Simulation summary

crystal  space group  case  functional  remark  result
tetragonal CuCsC2  P4/mmm  -  r2SCAN  -  strong optical absorption onset E_onset at 10 μm⁻¹ 2.337 eV; R at 589 nm 16.53 %; real refractive index (589 nm) 2.312; imaginary refractive index (589 nm) 0.331; real refractive index (193 nm) 1.602; imaginary refractive index (193 nm) 0.309
pyrite-type SiN2  -  +2.4% [001] uniaxial strain  LDA  doubtful  hole eff. mass (directional harmonic avg.) 0.713 m_e